formula, symmetry, system, method, remark, result
Cs2SbOF5, I4mm, -, HISS, doubtful, m_h* (harmonic average over directions) 3.551 m0
germanium(II) iodide, P6_3mc, "2D form, 4 ML", r²SCAN+rVV10, -, m_h* (harmonic average over directions) 1.288 m0
Cs2KRbTe2Se4, Cm, -, optPBE-vdW, doubtful, m_h* (harmonic average over directions) 1.250 m0
In2CrAlO6, R3, -, OFR2, -, m_h* (harmonic average over directions) 3.298 m0; maximum atom-resolved spin moment 2.794 μB
Mg2Pb3Se3S2, Imm2, -, TASK, -, m_h* (harmonic average over directions) 0.333 m0
B2TeSeS2, P-1, -, r²SCAN, -, m_h* (harmonic average over directions) 0.773 m0
MgCdHgS3, Imm2, -, r²SCAN+rVV10+SOC, -, m_h* (harmonic average over directions) 0.408 m0
NbCoSi, F-43m, -, PBEsol, -, m_h* (harmonic average over directions) 0.543 m0; shear modulus (VRH average) 114.4 GPa; VRH-averaged elastic modulus E 290.3 GPa; c11 364.1 GPa; c12 132.4 GPa; c44 113.4 GPa
cadmium metastannate, R3c, -, PBEsol+D3, -, m_h* (harmonic average over directions) 2.021 m0
Bi4SiGeO10, Cm, -, SCAN, -, m_h* (harmonic average over directions) 1.405 m0
BaCuAuP4, Fdd2, -, PBEsol, doubtful: the gap is so narrow that the bands may be inverted, m_h* (harmonic average over directions) 0.297 m0
Na2TeF6, P312, -, WC, doubtful, m_h* (harmonic average over directions) 3.089 m0
Mo5S3Se7, Cm, -, r²SCAN, -, m_h* (harmonic average over directions) 0.857 m0
Be2Zn3SSe4, I-4m2, -, PBEsol, -, m_h* (harmonic average over directions) 0.340 m0; shear modulus (VRH average) 36.53 GPa; VRH-averaged elastic modulus E 93.99 GPa; c11 128.1 GPa; c12 32.93 GPa
Na2AgBi3ZrS8, C2/m, -, r²SCAN+rVV10, -, m_h* (harmonic average over directions) 0.345 m0
CaH2PbO2Br2, Cm, -, LDA, -, m_h* (harmonic average over directions) 1.682 m0